First-principles data

Compound; Symmetry; Method; Cell volume per atom [Å³/atom]
AgAuI₂; P4₂/m, tetragonal; HSE06; 42.1
Au₃NaTe₂; P-3m1, trigonal; HSE06; 32.0
Al₃Ga₃N₂O₆; R-3m, rhombohedral; r²SCAN; 9.7
Nb2IrZn2Ga; C2/m; r²SCAN; 15.1